Relaxed structures from a DFT study of interstitial Zn near the interface of amorphous Al2O3 on amorphous InGa3Zn2O8

They can include metastable forms and reference structures, such as a clean host or a free molecule. Learned potentials proposed many of the starting structures, and made any amorphous part.

A periodic cell (Al52Ga30In10O158Zn21, charge +2), relaxed in HSE06:
271
Lattice="11 0 0 0 11 0 0 0 25.3497" pbc="T T T"
Ga 8.397 3.993 0.209
O 7.943 9.419 0.225
O 0.305 9.951 0.263
In 2.511 3.802 0.523
Zn 7.659 0.397 0.749
Zn 3.601 0.613 0.684
O 5.615 7.259 0.705
O 3.655 5.581 0.796
Ga 5.503 5.279 0.948
Ga 3.575 7.536 0.947
Ga 9.635 9.122 0.928
O 9.097 5.509 1.104
O 1.614 7.793 1.082
O 5.704 3.235 1.19
In 0.12 6.252 1.236
O 8.923 2.887 1.597
O 3.347 9.962 1.639
O 3.03 2.22 1.695
Zn 10.852 2.893 1.715
O 0.336 1.02 1.754
Zn 1.453 9.78 1.893
O 6.296 0.363 2.149
O 9.012 10.578 2.143
O 0.909 4.447 2.211
O 9.935 7.828 2.296
Ga 6.009 2.101 2.582
Zn 8.403 6.444 2.727
O 5.932 5.518 2.759
O 3.977 7.772 2.777
O 7.288 8 3.031
Ga 10.298 0.391 3.189
Zn 8.618 3.666 3.305
Ga 5.673 7.286 3.376
Ga 3.88 9.777 3.404
In 7.305 10.015 3.444
Ga 2.855 1.976 3.483
O 0.405 9.848 3.585
O 0.953 6.696 3.718
O 7.253 2.414 3.917
O 4.654 2.518 3.865
Ga 10.751 8.083 3.946
O 2.87 0.262 4.009
Zn 4.811 4.559 3.952
Ga 1.299 4.783 4.02
O 9.989 1.886 4.268
O 8.653 5.261 4.272
Zn 2.792 7.101 4.277
O 5.448 9.687 4.338
O 1.765 2.931 4.544
O 3.104 5.198 4.614
O 8.677 10.675 4.904
O 2.987 8.864 4.997
Zn 1.662 10.305 5.126
Ga 8.292 1.507 5.204
O 5.211 7.179 5.178
Ga 5.486 2.417 5.569
O 5.909 4.227 5.623
O 10.064 8.01 5.603
O 0.518 4.711 5.738
Zn 10.649 2.952 5.891
Ga 4.647 8.814 5.96
O 6.641 1.099 6.087
In 7.793 4.997 6.201
Zn 4.8 5.841 6.449
O 8.714 2.858 6.482
In 2.416 3.852 6.506
Zn 10.763 6.329 6.591
O 4.026 2.42 6.708
In 9.112 9.554 6.676
O 0.629 10.297 6.687
O 4.542 10.416 6.951
O 7.095 9.145 7.194
O 0.933 2.501 7.431
O 9.205 5.694 7.445
O 1.344 7.069 7.448
Ga 6.309 10.787 7.401
O 3.581 5.076 7.703
O 6.323 5.964 7.66
Zn 1.475 0.63 7.765
O 4.244 8.021 7.757
Ga 0.877 8.758 7.781
O 8.849 0.246 8.056
Ga 4.426 1.917 8.424
O 10.119 8.836 8.424
In 8.038 2.21 8.476
Ga 3.863 9.767 8.631
O 6.116 1.177 8.671
Zn 2.887 6.691 8.676
In 6.186 7.799 8.769
O 3.14 0.721 8.857
O 2.061 9.473 8.943
Ga 5.502 4.806 8.992
O 7.158 3.977 9.129
Ga 0.378 2.748 9.227
Zn 8.813 5.126 9.235
O 9.652 3.204 9.504
O 4.492 3.29 9.633
O 5.505 9.713 9.564
O 0.271 0.866 9.663
O 1.635 3.949 9.821
Ga 9.597 10.948 9.758
O 4.882 6.284 9.942
O 7.805 7.263 9.937
Ga 9.511 7.896 9.874
O 10.148 6.247 10.289
Zn 1.945 0.051 10.36
O 8.215 1.008 10.539
Zn 6.278 0.256 10.555
O 2.228 6.904 10.659
Ga 3.095 3.336 10.825
O 9.79 9.47 10.931
In 0.791 5.42 11.147
O 2.998 9.823 11.362
O 2.439 1.757 11.537
In 9.12 2.606 11.637
Zn 7.772 6.314 11.732
Ga 4.36 6.386 11.726
O 10.967 3.553 11.946
Ga 2.209 8.309 11.91
O 3.547 4.662 12.031
O 5.316 1.035 12.059
O 8.211 4.474 12.147
O 6.015 6.939 12.374
Zn 3.679 0.165 12.568
O 10.294 1.138 12.816
Ga 1.084 1.557 12.833
Ga 9.833 9.076 12.767
O 8.453 7.857 12.917
O 3.465 7.466 13.009
O 0.615 8.307 12.955
O 0.661 5.621 13.257
Ga 6.182 1.874 13.405
O 1.957 0.077 13.546
Ga 6.695 8.255 13.507
O 8.026 2.124 13.606
O 5.995 3.681 13.681
Al 0.04 4.049 13.657
Al 7.821 4.097 13.829
Zn 4.127 4.17 13.767
O 6.53 10.043 13.781
O 1.264 2.864 14.084
Al 0.725 7.034 14.233
O 9.704 10.043 14.323
Ga 9.432 0.972 14.55
O 9.55 4.047 14.597
O 7.501 5.609 14.794
Al 3.728 7.495 14.838
O 4.214 5.715 15.038
O 5.523 1.375 15.113
O 5.787 7.623 15.09
O 3.333 9.293 15.107
O 10.321 7.276 15.231
Al 1.978 10.474 15.18
O 2.079 6.773 15.278
Al 6.473 10.855 15.312
O 3.304 3.433 15.491
Al 5.89 5.803 15.631
Al 8.784 6.488 15.721
Al 9.947 8.992 15.752
O 8.085 0.364 15.891
O 10.533 1.904 15.897
Al 1.447 2.511 15.852
Al 2.568 5.116 15.886
O 2.283 0.96 16.061
O 8.316 8.231 16.085
O 0.615 9.669 16.075
Al 4.814 2.716 16.157
O 0.865 4.273 16.157
Al 9.872 3.582 16.394
O 5.853 4.142 16.491
O 5.744 9.82 16.52
Al 6.622 8.233 16.706
Al 4.072 9.371 16.728
O 9.041 5.197 16.938
O 8.158 2.876 16.951
O 4.104 7.657 17.006
O 6.755 6.399 17.174
Al 7.383 4.424 17.357
Al 8.076 1.21 17.455
O 4.384 1.952 17.646
O 2.702 5.299 17.629
O 2.914 10.195 17.652
O 1.607 2.531 17.826
Al 1.134 9.616 17.82
Al 2.743 1.028 17.922
Al 2.94 6.973 18.127
O 10.361 3.459 18.234
Al 1.219 4.346 18.191
O 6.636 0.641 18.322
O 1.5 7.952 18.251
O 10.33 9.096 18.335
O 6.945 8.567 18.432
O 9.415 0.781 18.535
O 0.967 0.218 18.629
Al 10.986 1.799 18.564
O 0.184 5.738 18.571
Al 7.364 6.867 18.908
Al 9.554 5.064 18.983
Al 10.868 7.428 19.007
O 7.584 4.803 19.085
Al 5.226 1.589 19.185
O 9.094 6.869 19.171
Al 6.471 10.101 19.312
Al 9.49 10.218 19.431
O 3.514 0.964 19.656
O 4.859 9.372 19.688
O 3.562 6.787 19.762
O 6.059 2.936 20.127
O 1.9 4.294 20.056
O 6.096 6.509 20.118
O 0.508 1.897 20.287
O 7.964 9.959 20.301
Al 1.019 0.168 20.507
Al 6.263 4.734 20.5
O 5.803 0.489 20.615
Al 4.939 7.821 20.58
O 2.197 9.814 20.613
O 9.861 4.705 20.72
O 0.462 7.36 20.722
Al 3.897 10.531 20.668
Al 3.035 5.46 20.757
O 10.476 10.339 20.851
Al 1.39 3.038 21.206
O 4.471 4.602 21.358
Al 6.663 1.836 21.456
Al 1.829 8.263 21.535
Al 0.185 5.74 21.586
O 3.629 8.195 21.825
O 6.115 8.553 21.921
O 8.319 2.377 21.985
Al 7.588 9.531 21.979
O 7.249 4.919 22.057
O 2.041 6.102 22.114
O 2.773 2.41 22.188
Al 8.924 4.211 22.155
O 1.061 0.41 22.314
O 0.533 3.976 22.396
O 4.01 10.915 22.511
Al 4.216 3.336 22.575
Al 10.662 10.213 22.639
O 5.699 2.434 22.837
O 9.937 6.046 22.824
O 9.132 9.053 22.756
O 7.184 0.126 22.859
Al 2.554 0.817 23.038
O 0.896 8.863 23.027
Al 4.585 8.171 23.273
O 4.985 6.441 23.441
Al 8.503 1.393 23.471
Al 6.605 5.814 23.453
Al 9.332 7.475 23.583
Al 5.478 10.952 23.563
O 10.003 0.523 23.914
O 9.349 3.793 23.941
Zn 2.975 5.983 23.876
Al 0.119 4.028 24.061
O 7.622 7.149 24.054
O 4.047 3.624 24.316
O 5.508 9.315 24.294
O 3.063 7.985 24.466
O 2.146 0.617 24.704
Al 5.749 2.678 24.765
O 6.685 4.634 24.837
Al 1.153 8.476 24.758
O 5.103 0.996 24.904
O 7.558 1.958 24.862
O 1.175 5.229 24.866
O 10.392 7.739 24.987
O 0.574 2.687 25.122
Al 6.703 8.283 25.135
Al 0.44 0.816 25.237

A periodic cell (Al52Ga30In10O158Zn21, charge +1, net moment 1 μB), relaxed in HSE06:
271
Lattice="11 0 0 0 11 0 0 0 25.3497" pbc="T T T"
Ga 8.454 4.132 0.218
O 7.944 9.365 0.209
O 0.328 9.94 0.245
In 2.424 3.836 0.568
Zn 3.611 0.658 0.681
O 5.601 7.157 0.664
Zn 7.681 0.315 0.763
Ga 9.647 9.108 0.924
Ga 5.492 5.205 0.977
O 3.645 5.499 1.038
Ga 3.55 7.417 0.957
O 5.678 3.175 1.13
O 9.075 5.624 1.105
O 1.622 7.798 1.094
In 0.121 6.264 1.29
O 8.886 2.976 1.575
O 3.348 10.025 1.645
O 0.312 1.004 1.742
O 3.01 2.237 1.692
Zn 10.809 2.864 1.737
Zn 1.467 9.791 1.886
O 6.291 0.348 2.132
O 9.017 10.561 2.128
O 0.866 4.426 2.231
O 9.945 7.853 2.319
Ga 6.011 2.086 2.575
O 5.983 5.481 2.769
Zn 8.408 6.486 2.774
O 3.998 7.799 2.75
O 7.256 8.026 2.968
Ga 10.291 0.373 3.207
Zn 8.611 3.702 3.32
Ga 5.675 7.26 3.352
Ga 3.893 9.803 3.395
Ga 2.855 1.983 3.484
In 7.303 10.021 3.466
O 0.428 9.855 3.589
O 0.964 6.693 3.684
O 7.265 2.42 3.885
O 4.662 2.522 3.85
O 2.891 0.281 4.037
Zn 4.807 4.56 3.956
Ga 1.304 4.78 4.03
Ga 10.78 8.093 3.963
O 9.995 1.921 4.23
Zn 2.806 7.108 4.247
O 8.669 5.296 4.292
O 5.449 9.719 4.354
O 1.774 2.94 4.554
O 3.109 5.214 4.622
O 8.724 10.694 4.878
O 2.995 8.864 4.981
Zn 1.679 10.313 5.137
Ga 8.305 1.528 5.187
O 5.227 7.187 5.154
Ga 5.48 2.419 5.571
O 5.914 4.224 5.622
O 10.095 8.014 5.621
O 0.531 4.726 5.749
Zn 10.658 2.963 5.884
Ga 4.652 8.821 5.948
O 6.65 1.097 6.054
In 7.803 5.011 6.218
Zn 4.819 5.851 6.431
O 8.719 2.872 6.471
In 2.427 3.864 6.525
Zn 10.776 6.332 6.616
O 4.022 2.41 6.712
In 9.144 9.575 6.683
O 0.653 10.289 6.709
O 4.553 10.42 6.955
O 7.119 9.154 7.19
O 0.93 2.515 7.438
Ga 6.327 10.796 7.375
O 9.219 5.701 7.471
O 1.358 7.057 7.492
O 6.34 5.98 7.646
Zn 1.487 0.656 7.75
O 3.634 5.071 7.72
O 4.263 8.022 7.736
Ga 0.896 8.754 7.808
O 8.859 0.262 8.057
Ga 4.429 1.904 8.428
In 8.037 2.224 8.47
O 10.136 8.852 8.452
Ga 3.88 9.763 8.63
O 6.122 1.166 8.662
Zn 2.928 6.701 8.682
In 6.207 7.805 8.761
O 3.139 0.708 8.86
Ga 5.478 4.808 8.96
O 2.091 9.43 8.982
O 7.144 3.987 9.126
Ga 0.37 2.752 9.232
Zn 8.805 5.138 9.252
O 9.645 3.213 9.521
O 4.495 3.274 9.642
O 5.502 9.694 9.589
O 0.27 0.87 9.682
O 1.635 3.953 9.829
Ga 9.595 10.945 9.764
O 4.877 6.29 9.926
O 7.816 7.249 9.945
Ga 9.522 7.895 9.89
O 10.166 6.252 10.316
Zn 1.935 0.029 10.35
Zn 6.283 0.249 10.552
O 8.21 1.004 10.551
O 2.285 6.899 10.714
Ga 3.097 3.331 10.824
O 9.78 9.469 10.956
In 0.811 5.422 11.156
O 2.988 9.838 11.396
O 2.439 1.76 11.549
In 9.111 2.608 11.634
Zn 7.74 6.31 11.732
Ga 4.309 6.407 11.7
Ga 2.205 8.328 11.947
O 10.97 3.544 11.957
O 3.533 4.664 12.034
O 5.316 1.044 12.061
O 8.207 4.476 12.163
O 5.982 6.945 12.365
Zn 3.661 0.206 12.563
O 10.278 1.144 12.833
Ga 1.065 1.576 12.823
Ga 9.813 9.07 12.784
O 8.435 7.846 12.941
O 3.455 7.475 13.042
O 0.605 8.313 12.982
O 0.655 5.622 13.273
Ga 6.174 1.88 13.408
Ga 6.67 8.255 13.497
O 1.937 0.1 13.553
O 8.016 2.13 13.63
O 5.986 3.686 13.699
Al 0.03 4.051 13.66
Al 7.816 4.093 13.839
Zn 4.122 4.183 13.764
O 6.524 10.043 13.787
O 1.252 2.869 14.097
Al 0.72 7.035 14.249
O 9.688 10.04 14.343
Ga 9.425 0.971 14.558
O 9.546 4.053 14.611
O 7.493 5.604 14.806
Al 3.72 7.5 14.855
O 5.514 1.377 15.121
O 4.204 5.715 15.053
O 5.78 7.624 15.094
O 3.324 9.305 15.112
Al 1.969 10.485 15.174
O 2.071 6.775 15.301
O 10.32 7.277 15.255
Al 6.467 10.859 15.312
O 3.297 3.434 15.5
Al 5.881 5.804 15.634
Al 8.779 6.489 15.721
Al 9.94 8.995 15.776
O 8.074 0.366 15.904
O 10.527 1.904 15.911
Al 1.442 2.512 15.859
Al 2.566 5.115 15.895
O 2.283 0.962 16.072
O 8.308 8.227 16.094
O 0.612 9.679 16.072
Al 4.806 2.717 16.164
O 0.865 4.274 16.178
Al 9.861 3.579 16.4
O 5.84 4.144 16.501
O 5.739 9.827 16.522
Al 6.614 8.238 16.705
Al 4.066 9.385 16.726
O 9.029 5.197 16.945
O 8.146 2.878 16.956
O 4.094 7.669 16.997
O 6.738 6.402 17.179
Al 7.371 4.427 17.357
Al 8.062 1.214 17.464
O 2.699 5.307 17.64
O 4.379 1.96 17.661
O 2.911 10.195 17.664
O 1.6 2.529 17.835
Al 1.13 9.621 17.812
Al 2.74 1.028 17.927
Al 2.927 6.99 18.114
O 10.351 3.458 18.236
Al 1.206 4.349 18.184
O 1.477 7.953 18.229
O 6.624 0.648 18.339
O 10.307 9.101 18.302
O 6.938 8.576 18.431
O 9.407 0.788 18.537
O 0.956 0.215 18.627
Al 10.98 1.8 18.569
O 0.169 5.74 18.567
Al 7.349 6.873 18.904
Al 9.54 5.062 18.978
Al 10.846 7.433 18.987
O 7.568 4.801 19.085
Al 5.215 1.591 19.208
O 9.078 6.867 19.164
Al 6.47 10.109 19.321
Al 9.491 10.223 19.423
O 3.503 0.948 19.659
O 4.864 9.383 19.697
O 3.544 6.83 19.752
O 1.88 4.294 20.041
O 6.081 6.517 20.108
O 6.036 2.948 20.15
O 0.5 1.89 20.293
O 7.969 9.973 20.294
Al 1.026 0.154 20.501
Al 6.241 4.746 20.493
O 5.795 0.518 20.646
Al 4.95 7.836 20.602
O 2.19 9.782 20.596
O 9.859 4.683 20.711
Al 3.014 5.478 20.706
O 0.419 7.383 20.697
Al 3.879 10.512 20.675
O 10.48 10.329 20.841
Al 1.387 3.037 21.202
O 4.442 4.622 21.304
Al 6.612 1.88 21.504
Al 1.833 8.216 21.525
Al 0.165 5.755 21.555
O 3.642 8.21 21.838
O 6.138 8.558 21.907
O 8.291 2.366 22.016
O 7.248 4.915 22.033
O 2.012 6.163 22.043
Al 7.599 9.521 21.966
O 2.793 2.378 22.13
Al 8.918 4.222 22.155
O 1.083 0.381 22.301
O 0.56 3.997 22.401
O 4.009 10.895 22.512
Al 4.15 3.413 22.577
Al 10.689 10.179 22.628
O 9.137 9.043 22.745
O 9.915 6.061 22.783
O 7.16 0.097 22.866
O 5.669 2.572 22.908
Al 2.564 0.819 23.025
O 0.913 8.833 23.023
Al 4.541 8.096 23.316
Al 8.523 1.307 23.441
Al 6.616 5.781 23.447
O 5.018 6.408 23.385
Al 9.331 7.471 23.583
Al 5.462 10.861 23.57
Zn 2.952 5.842 23.786
O 10.029 0.48 23.878
O 9.34 3.845 23.938
Al 0.113 4.035 24.065
O 3.649 3.985 24.148
O 7.633 7.107 24.058
O 5.48 9.248 24.318
O 3.049 7.844 24.464
O 2.158 0.651 24.693
O 5.102 1.002 24.846
Al 5.98 2.574 24.772
O 6.693 4.568 24.819
Al 1.151 8.43 24.757
O 7.635 1.837 24.86
O 1.08 5.265 24.91
O 10.392 7.739 24.983
O 0.53 2.678 25.117
Al 6.701 8.218 25.148
Al 0.448 0.808 25.233
